PBE run on tetragonal PtHgPb4 [I422, No. 97] finished: cell volume per atom = 27.2 Å3/atom